DFT results

Si32P4O74 supercell representing PSG with Si/P = 8, one H2O molecule, lowest-energy interstitial site of one cell, centre 2.3 Å from the nearest pristine host atom, shortest contact with the host H···O 2.00 Å by r2SCAN on r2SCAN+rVV10 geometries (remark: not checked against measurements; the glass is a bond-switching model) -> energy of solution from the gas phase (negative if energetically favourable) -0.40 eV
cubic Mo (No. 229), substitutional Cu (Cu_Mo) by RPBE on r2SCAN geometries (remark: not checked against measurements) -> heat of solution of Cu from bulk copper 1.05 eV
amorphous Zr2Al2O7 with one added Cu atom, in charge state +2, EF = (E_VBM + E_CBM)/2, averaged over the most favourable site per cell by PBEsol on r2SCAN geometries (remark: not checked against measurements; a learned potential made the glass; the glass settled further in some cells) -> formation energy with μ_Cu = E(bulk Cu) 1.68 eV, dissolution energy with respect to a free Cu atom -2.39 eV
cubic ScAl (No. 221), O interstitial defect (O_i), ground-state configuration, O adjacent to 2 Al and 4 Sc, for H2O reacting to give dissolved O and free H2 by DFT-r2SCAN (remark: not checked against measurements) -> dissolution energy neglecting zero-point vibrations -2.44 eV, E_sol (with ZPE) -2.67 eV